Simulation summary

When MnRb2I4 (space group I4/mmm, no. 139) is calculated with PBEsol, the magnetic moment per atom is 0.00 μB/atom.
When RhMnTe (space group F-43m, no. 216) is calculated with HSE06, the magnetic moment per atom is 1.41 μB/atom.
We ran r2SCAN+rVV10 on wolframite-type nickel molybdate (under biaxial strain of -1% in the (010) plane) (remark: not the ground state) and found that its magnetic moment per atom is 0.33 μB/atom.
When AgTi (space group Pmma, no. 51) (under biaxial strain of -1.2% in the (010) plane) is calculated with LDA+SOC, the magnetic moment per atom is 0.32 μB/atom.
We ran PBEsol on Ga4Mn (space group Im-3m, no. 229) (ε_biax = +2% in the (111) plane, all other strains zero) and found that its magnetic moment per atom is 0.00 μB/atom.
When NiSnO3 (nickel stannate) (space group R-3, no. 148) (-2.25% uniaxial strain parallel to [11-20]) is calculated with r2SCAN+rVV10, the magnetic moment per atom is 0.40 μB/atom.
When Al3VZr2 (space group R-3m, no. 166) (-2.4% uniaxial strain parallel to [0001]) is calculated with LDA, the magnetic moment per atom is 0.00 μB/atom.
We ran LDA+U on CrPbF6 (space group R-3, no. 148) and found that its magnetic moment per atom is 0.25 μB/atom.
We ran HSE06 on Sn6Ga2Mn (space group P-62m, no. 189) (remark: not the ground state) and found that its magnetic moment per atom is 0.44 μB/atom.
We ran optB88-vdW on LaCoPtAs2 (space group I-4m2) and found that its magnetic moment per atom is 0.26 μB/atom.
When AlNiCrTi (space group F-43m, no. 216) (under uniaxial strain of +2.4% in the [001] direction, other dimensions fixed) is calculated with AM05, the magnetic moment per atom is 0.28 μB/atom.
When Fe4Cu5 (space group I4/mmm) is calculated with HSE06 (remark: doubtful: it relaxed to a cell whose proportions differ from the given one's by over 8%), the magnetic moment per atom is 1.39 μB/atom.
We ran HISS on Pt10WCr (space group I4/mmm, no. 139) (remark: doubtful) and found that its magnetic moment per atom is 0.38 μB/atom.
When AlB2-type chromium diboride (under biaxial strain of +1.5% in the (11-20) plane) is calculated with HSE06, the magnetic moment per atom is 0.79 μB/atom.
When CuCrO2 (cuprous chromite) (space group Cmcm, no. 63) is calculated with PBEsol, the magnetic moment per atom is 0.00 μB/atom.
When Hf3Fe2CoPt6 (space group C2/m) is calculated with PBEsol (remark: doubtful: it relaxed to a cell whose proportions differ from the given one's by over 8%), the magnetic moment per atom is 0.39 μB/atom.